We ran ωB97M-V/SMD//B3LYP-D4 on the second intermediate in the aqueous cleavage of the Si-F bond of Si(OSiH3)3-F (a cluster model of fluorinated SiO2) by water (helped by NH4⁺) (3 further explicit waters, etchant at 1 mol/L, associative path; at this point: adduct) and found that its Wiberg bond order (WBO) of the silicon–fluorine bond to the leaving group is 0.47, its IAO charge on the central Si atom is 1.90 e and its net atomic charge of the leaving F from IAO population analysis is -0.63 e.

When the first intermediate in the aqueous cleavage of the Si-F bond of Si(OH)3-F by water (helped by F⁻) (3 further explicit waters, etchant at 1 mol/L, associative path; at this point: adduct) is calculated with ωB97M-V/SMD//B3LYP-D4, the Wiberg bond order (WBO) of the silicon–fluorine bond to the leaving group is 0.50, the IAO charge on the central Si atom is 1.92 e and the net atomic charge of the leaving F from IAO population analysis is -0.65 e.

When the first intermediate in the aqueous cleavage of the Si-F bond of Si(OSiH3)3-F (a cluster model of fluorinated SiO2) by water (helped by NH3) (3 further explicit waters, etchant at 1 mol/L, associative path; at this point: adduct) is calculated with ωB97M-V/SMD//B3LYP-D4, the Wiberg bond order (WBO) of the silicon–fluorine bond to the leaving group is 0.48, the IAO charge on the central Si atom is 1.91 e and the net atomic charge of the leaving F from IAO population analysis is -0.62 e.

We ran ωB97M-V/SMD//B3LYP-D4 on the third transition state in the aqueous cleavage of the Si-F bond of SiF3-F by NH3 (3 further explicit waters, etchant at 1 mol/L, associative path; at this point: Si-N forms) and found that its Wiberg bond order (WBO) of the silicon–fluorine bond to the leaving group is 0.60, its IAO charge on the central Si atom is 2.07 e, its net atomic charge of the leaving F from IAO population analysis is -0.60 e and its Si-N Wiberg bond order (forming bond) is 0.04.

We ran ωB97M-V/SMD//B3LYP-D4 on the first transition state in the aqueous cleavage of the Si-F bond of Si(OH)3-F by water (helped by F⁻) (3 further explicit waters, etchant at 1 mol/L, associative path; at this point: Si-O forms) and found that its Wiberg bond order (WBO) of the silicon–fluorine bond to the leaving group is 0.54, its IAO charge on the central Si atom is 1.94 e, its net atomic charge of the leaving F from IAO population analysis is -0.64 e and its Si-O Wiberg bond order (forming bond) is 0.25.

When the second transition state in the aqueous cleavage of the Si-F bond of SiH(SiH3)2-F (a cluster model of silicon after a halogen's etch) by water (3 further explicit waters, in pure water, associative path; at this point: Si-F breaks and 2 H transfers) is calculated with ωB97M-V/SMD//B3LYP-D4, the Wiberg bond order (WBO) of the silicon–fluorine bond to the leaving group is 0.25, the IAO charge on the central Si atom is 0.71 e and the net atomic charge of the leaving F from IAO population analysis is -0.67 e.